PBE run on NpCu2Ge2 (#139) finished: total magnetic moment per atom = 0.00 Bohr magnetons per atom
HSE06 run on KNaWO4 (I-4) finished: total magnetic moment per atom = 0.00 Bohr magnetons per atom
r2SCAN run on Zr5ZnSn3 (#193) finished: total magnetic moment per atom = 0.00 Bohr magnetons per atom
r2SCAN+U run on MnF3 (#74) finished: total magnetic moment per atom = 1.00 Bohr magnetons per atom
PBE run on NaAuSe2 (P21/c) finished: total magnetic moment per atom = 0.00 Bohr magnetons per atom
r2SCAN run on NaSr2Zn2N3 (I4/mmm) finished: total magnetic moment per atom = 0.00 Bohr magnetons per atom
r2SCAN+U run on CdI2-type MnI2 finished: total magnetic moment per atom = 0.00 Bohr magnetons per atom
r2SCAN run on NiSe (#194) finished: total magnetic moment per atom = 0.00 Bohr magnetons per atom
PBE run on delta-Ni3Sb finished: total magnetic moment per atom = 0.00 Bohr magnetons per atom
PBE run on NaScS2 (#166) finished: total magnetic moment per atom = 0.00 Bohr magnetons per atom
PBE run on LuFe4Ge2 (#58) finished: total magnetic moment per atom = 0.00 Bohr magnetons per atom
r2SCAN run on BaRh5Ge2Sb (Cmcm) finished: total magnetic moment per atom = 0.00 Bohr magnetons per atom
r2SCAN run on Cr3B (#223) finished: total magnetic moment per atom = 0.00 Bohr magnetons per atom
r2SCAN run on half-Heusler MnAuSb finished: total magnetic moment per atom = 0.00 Bohr magnetons per atom
r2SCAN run on CaCN2 (#166) finished: total magnetic moment per atom = 0.00 Bohr magnetons per atom
r2SCAN run on PuIr2 (Fd-3m) finished: total magnetic moment per atom = 0.00 Bohr magnetons per atom
r2SCAN run on MgMn2NiP2 (#115) finished: total magnetic moment per atom = 0.00 Bohr magnetons per atom
r2SCAN run on GdMg8Rh (#83) finished: total magnetic moment per atom = 0.84 Bohr magnetons per atom
r2SCAN+rVV10 run on Na3CaCl3 (#221) finished: total magnetic moment per atom = 0.00 Bohr magnetons per atom
r2SCAN+rVV10 run on LiMnAs (P4/nmm) finished: total magnetic moment per atom = 0.00 Bohr magnetons per atom
r2SCAN run on Ti4CuAl8 (Cmmm) finished: total magnetic moment per atom = 0.00 Bohr magnetons per atom
r2SCAN run on RbBe2F5 (#5) finished: total magnetic moment per atom = 0.00 Bohr magnetons per atom
r2SCAN run on Na2LiGe (#216) finished: total magnetic moment per atom = 0.00 Bohr magnetons per atom
r2SCAN+U run on NaLiV2O4 (#12) finished: total magnetic moment per atom = 0.00 Bohr magnetons per atom
r2SCAN run on Mo3As2 (#83) finished: total magnetic moment per atom = 0.00 Bohr magnetons per atom
r2SCAN run on La2Ni3Cu14 (R-3m) finished: total magnetic moment per atom = 0.00 Bohr magnetons per atom
r2SCAN run on Cs2Te (P-62m) finished: total magnetic moment per atom = 0.00 Bohr magnetons per atom
r2SCAN run on NaLaO2 (#15) finished: total magnetic moment per atom = 0.00 Bohr magnetons per atom
r2SCAN run on Tb2CF2 (#164) (remark: 4f moments left out) finished: total magnetic moment per atom = 0.00 Bohr magnetons per atom
optB86b-vdW run on SnCl2 (#38) finished: total magnetic moment per atom = 0.00 Bohr magnetons per atom
r2SCAN+U run on Sc2Cr3O12 (#155) finished: total magnetic moment per atom = 0.00 Bohr magnetons per atom
r2SCAN run on KC2N3 (#146) finished: total magnetic moment per atom = 0.00 Bohr magnetons per atom